Crystal; Symmetry; System; Method; Result; lab value
triclinic Cu2GeO3; P-1; -; r²SCAN; atomic volume 12 Å³/atom; -
ferroelectric LiTaO3; R3c; -; r²SCAN; "density 7.45 g/cc; formation energy ΔE_cp relative to the most competing phases -38 meV atom⁻¹; cohesion energy 6.56 eV/atom"; density = 7.45 g/cm³ (3m, single crystal)
WMoTeSe3; Pmn21; -; r2SCAN+rVV10; bulk modulus 47 GPa; -
gamma-magnesium orthosilicate; -; (1 1 0) slab; r²SCAN; specific surface energy 1.9 J m-2; -
tetragonal SrLiO; P4/nmm; -; r²SCAN; "modulus of rigidity 30 GPa; E 75 GPa"; -
Be12BC5; P-3m1; -; GGA-PBEsol; "modulus of rigidity 210 GPa; E 463 GPa"; -
Cs2S2O6; P63mc; -; HSE; "calculated direct band gap 7.05 eV; bandgap calculated with spin–orbit coupling (SOC) 7.05 eV"; -
tetragonal Sn2Zn3P4Te; I-4m2; -; HSE; calculated band-gap energy 1.2 eV; -